r2SCAN+rVV10 run on rhombohedral NaGaSn2Cl6 (space group R3, No. 146) finished: m_e* (∥ ab) = 1.4 m₀, electron effective mass along c = 1.8 m₀
DFT (r2SCAN) run on monoclinic Ca4Nb2O9 (space group P2_1/c, No. 14) finished: electron effective mass along the b axis = 0.74 m₀, electron effective mass at 4° from the a axis = 4.4 m₀, m_e* (4° from c*) = 7.8 m₀
DFT (r2SCAN) run on triclinic RbSbO(OH)4 (space group P-1, No. 2) finished: electron effective mass at 11° from the c axis = 0.46 m₀, electron effective mass m_e* at 8° to [1−10] = 0.49 m₀, electron effective mass at 23° from the normal to the bc plane = 0.55 m₀
r2SCAN+rVV10 run on orthorhombic Fr3PaSe4 (space group Cmmm, No. 65) finished: electron effective mass along c = 2.6 m₀, electron effective mass along the a axis = 14 m₀
r2SCAN+rVV10 run on trigonal KLi2LaSb2 (space group P-3m1, No. 164) finished: m_e* (∥ ab) = 0.62 m₀, electron effective mass along c = 1.4 m₀
DFT (r2SCAN) run on monoclinic LiInAs2O7 (space group C2, No. 5) finished: electron effective mass m_e* at 19° to [10−1] = 0.35 m₀, m_e* along [101] = 0.40 m₀, electron effective mass along the b axis = 0.40 m₀
r2SCAN+rVV10 run on rhombohedral Cs2Hf(BO3)2 (space group R-3m, No. 166) finished: m_e* (∥ ab) = 0.77 m₀, electron effective mass along c = 1.2 m₀
r2SCAN+rVV10 run on monoclinic Cs2Er2PaS6 (space group C2/m, No. 12) finished: electron effective mass at 3° from the normal to the bc plane = 1.1 m₀, electron effective mass perpendicular to that direction = 1.2 m₀
r2SCAN+rVV10 run on tetragonal Cs5AtCl4 (space group I4/m, No. 87) finished: m_e* (∥ ab) = 0.40 m₀, electron effective mass along c = 0.38 m₀
r2SCAN+rVV10 run on C6H10Ag2I2N2S2 (space group P-1) finished: m_e* at 12° from b = 2.5 m₀, m_e* (10° from c*) = 4.4 m₀, electron effective mass at 16° from the normal to the bc plane = 6.8 m₀
r2SCAN+rVV10 run on monoclinic Bi2VSe4 (space group C2/m, No. 12) finished: electron effective mass along the b axis = 0.19 m₀, electron effective mass m_e* at 2° to [101] = 0.47 m₀, electron effective mass m_e* at 8° to [10−1] = 1.4 m₀
r2SCAN+rVV10 run on triclinic C17H17BrN2 (space group P-1, No. 2) finished: electron effective mass at 10° from the a axis = 3.9 m₀, m_e* (14° from c*) = 5.4 m₀, effective mass of electrons (5° from the normal to the a–c plane) = 6.6 m₀
r2SCAN+rVV10 run on OsSe2Br12 (space group C2/m) finished: electron effective mass along the a axis = 5.0 m₀, electron effective mass along the b axis = 9.2 m₀
r2SCAN+rVV10 run on orthorhombic NaTl2Br3 (space group Immm, No. 71) finished: electron effective mass along the a axis = 0.42 m₀, electron effective mass along c = 0.44 m₀, electron effective mass along the b axis = 0.53 m₀
DFT (r2SCAN) run on orthorhombic LiMoO2(AsO4) (space group Pna2_1, No. 33) finished: electron effective mass along c = 4.5 m₀, electron effective mass along the b axis = 6.0 m₀, electron effective mass along the a axis = 13 m₀
DFT (r2SCAN) run on rhombohedral TiVS3 (space group R-3, No. 148) finished: m_e* (∥ ab) = 2.3 m₀, electron effective mass along c = 1.5 m₀
r2SCAN+rVV10 run on triclinic C9H10AsNO4 (space group P-1, No. 2) finished: electron effective mass m_e* at 15° to [011] = 2.1 m₀, electron effective mass m_e* at 7° to [1−11] = 6.7 m₀, electron effective mass m_e* at 3° to [110] = 11 m₀
r2SCAN+U+rVV10 run on trigonal Cs3SrMn2Cl9 (space group P-3m1, No. 164) finished: m_e* (∥ ab) = 4.7 m₀, electron effective mass along c = 28 m₀
r2SCAN+rVV10 run on triclinic C6H3N2SBr (space group P-1, No. 2) finished: electron effective mass m_e* at 12° to [1−1−1] = 4.6 m₀, electron effective mass m_e* at 8° to [1−11] = 6.4 m₀, electron effective mass m_e* at 18° to [110] = 13 m₀
r2SCAN+U run on triclinic CaLa2CrO6 (space group P-1, No. 2) finished: electron effective mass at 12° from the a axis = 1.4 m₀, electron effective mass m_e* at 11° to [111] = 1.8 m₀
DFT (r2SCAN) run on tetragonal TlBiPa2O8 (space group I-4, No. 82) finished: m_e* (∥ ab) = 1.6 m₀
DFT (r2SCAN) run on orthorhombic CsCuF5 (space group Immm, No. 71) finished: electron effective mass along the a axis = 0.28 m₀, electron effective mass along c = 16 m₀, electron effective mass along the b axis = 26 m₀
DFT (r2SCAN) run on triclinic Mg2B2O5 (space group P1, No. 1) finished: electron effective mass at 22° from the normal to the bc plane = 0.41 m₀, electron effective mass m_e* at 16° to [1−11] = 0.50 m₀, m_e* at 8° from b = 0.58 m₀
r2SCAN+rVV10 run on K2PbUS4 (space group P2/m) finished: electron effective mass along the b axis = 2.9 m₀, electron effective mass along c = 4.7 m₀